First-principles data

MgIrCuZn [Pmmm] | r²SCAN | reflectance (450 nm) 50 % | reflectance (550 nm) 51 % | reflectance (633 nm) 55 % | reflectance (650 nm) 56 %
Ag5Zn [R-3c, no. 167] | r²SCAN | mean Bader charge (Ag) -0.06 e | mean Bader charge (Zn) 0.32 e